DFT results

- hafnium carbide (space group P63mc): GGA-PBEsol (remark: without LO-TO splitting) highest zone-center phonon frequency 665 cm-1
- CsNC (space group Amm2), with the lattice vectors of CsNO: LDA (remark: without LO-TO splitting) highest zone-center phonon frequency 2129 cm-1
- niobium iron antimonide half-Heusler: MACE-MPA-0 (machine-learned potential) (remark: without LO-TO splitting) highest zone-center phonon frequency 215 cm-1
- SnSi2O6 (space group C2), +1.5% axial strain in the [100] direction: GGA-PBEsol (remark: without LO-TO splitting) highest zone-center phonon frequency 1051 cm-1